DFT results

Compound; System; Theory; Remark; Adsorption energy, negative when adsorption is favourable [eV]
pyridine adsorbed on α-cristobalite SiO2(101) with 4.9 F per nm²; coverage 0.61 per nm², intact; rev-vdW-DF2//r2SCAN+rVV10; not checked against measurements; -0.55